## (111) face of bare copper, ordered monolayer of the thiol C11H24S (R-SH → RS* + ½ H2, R = undecyl)
r2SCAN+rVV10 on rev-vdW-DF2 geometries results
remark: not checked against measurements; without the metal adatoms that real thiolates bind; a small difference, which magnifies errors
reaction energy per additional molecule as coverage goes from 3.64 to 4.55 nm⁻² (negative if favourable): -1.7 eV
reaction energy per additional molecule as coverage goes from 4.55 to 5.21 nm⁻² (negative if favourable): -2.6 eV